Computed values

An O vacancy (charge +1; the missing O was bonded to 2 Ga and 1 Zn; nearest metals Ga at 1.6 Å, Ga at 1.8 Å, Zn at 2.0 Å, Zn at 3.1 Å and Ga at 3.7 Å) in low-density amorphous InGaZnO₄ (5.24 g/cm³) was studied in HSE06 on r2SCAN geometries (remark: not checked against measurements; a learned potential made the glass; this form is never the stable one in HSE06), where its overall ESR hyperfine broadening from In, Ga and H nuclei (standard deviation σ) equals 44.0 mT, its square root of the second central moment of the full EPR spectrum due to In, Ga and H hyperfine interactions without the nucleus contributing most equals 24.7 mT and its normalized participation ratio of the spin density (~170-atom cell) equals 0.046.